crystal & symmetry & system & theory & remark & result \\
\hline
LiC$_{6}$ & P6/mmm & (10-10)-oriented surface, 11.2 Å thick layer & DFT-PBEsol & - & density of electronic states g(E) within roughly 0.2 eV on either side of the Fermi level 0.274 states/eV per atom \\
Ga$_{2}$Al$_{2}$N$_{3}$As & Cm & - & DFT-PBE & - & density of electronic states g(E) within roughly 0.2 eV on either side of the Fermi level 0.064 states/eV per atom \\
ZnSiCS & R3m & - & PBE+D4 & - & density of electronic states g(E) within roughly 0.2 eV on either side of the Fermi level 0.223 states/eV per atom; average Fermi velocity 3.378 10⁵ m/s \\
WMoTe$_{4}$ & Pmn2$_{1}$ & 2D sheet, 1 monolayer & optB88-vdW & - & density of electronic states g(E) within roughly 0.2 eV on either side of the Fermi level 0.192 states/eV per atom \\
MnFeNi$_{2}$ & Pmmm & - & DFT-PBE & - & density of electronic states g(E) within roughly 0.2 eV on either side of the Fermi level 0.860 states/eV per atom; near-E$_{F}$ spin polarization -49.67 %; largest atomic spin magnetic moment 3.332 μB \\
CeFeNiSi & Cmcm & (001)-oriented surface, 6.0 Å thick layer & DFT-PBE & doubtful & density of electronic states g(E) within roughly 0.2 eV on either side of the Fermi level 1.602 states/eV per atom; near-E$_{F}$ spin polarization -49.74 %; largest atomic spin magnetic moment 1.385 μB \\
Li$_{3}$Ga$_{2}$ & R-3m & (0001)-oriented surface, 9.2 Å thick layer & DFT-PBE & - & density of electronic states g(E) within roughly 0.2 eV on either side of the Fermi level 0.471 states/eV per atom \\
delafossite PdCoO2 & R-3m & (11-20) surface, 5.7 Å film & DFT-PBE & - & density of electronic states g(E) within roughly 0.2 eV on either side of the Fermi level 0.706 states/eV per atom \\
Ca$_{2}$CuO$_{2}$Cl$_{2}$ & I4/mmm & (100)-oriented surface, 7.7 Å thick layer & DFT-r2SCAN & - & density of electronic states g(E) within roughly 0.2 eV on either side of the Fermi level 0.259 states/eV per atom \\
LaRu$_{2}$P$_{2}$ & I4/mmm & (101)-oriented surface, 3.8 Å thick layer & r²SCAN+rVV10 & - & density of electronic states g(E) within roughly 0.2 eV on either side of the Fermi level 0.996 states/eV per atom \\
HfIrSi$_{2}$ & Pmn2$_{1}$ & (100)-oriented surface, 8.1 Å thick layer & DFT-PBE & - & density of electronic states g(E) within roughly 0.2 eV on either side of the Fermi level 0.443 states/eV per atom \\
Al & R-3m & (10-11) surface, 17.5 Å film & r²SCAN+D4 & - & density of electronic states g(E) within roughly 0.2 eV on either side of the Fermi level 0.245 states/eV per atom \\
beta-NiAl & - & (110)-oriented surface, 6.1 Å thick layer & DFT-PBE & - & density of electronic states g(E) within roughly 0.2 eV on either side of the Fermi level 0.533 states/eV per atom \\
WTiO$_{4}$ & I-4m2 & (100)-oriented surface, 3.9 Å thick layer & DFT (LDA) & - & density of electronic states g(E) within roughly 0.2 eV on either side of the Fermi level 0.507 states/eV per atom \\
MnCo & P-6m2 & (11-20)-oriented surface, 6.1 Å thick layer & DFT-PBEsol & doubtful & density of electronic states g(E) within roughly 0.2 eV on either side of the Fermi level 1.479 states/eV per atom; near-E$_{F}$ spin polarization -9.36 %; largest atomic spin magnetic moment 3.228 μB \\
WMoN$_{2}$ & Pnnm & (100)-oriented surface, 4.9 Å thick layer & DFT-PBEsol & - & density of electronic states g(E) within roughly 0.2 eV on either side of the Fermi level 0.412 states/eV per atom \\